DFT results

HISS run on FeIn (space group P6/mmm) finished: density of states within about 0.2 eV of the Fermi energy = 0.333 states/eV per atom, spin polarisation in the vicinity of the Fermi level = -27.74 %, largest atomic spin magnetic moment = 2.971 μB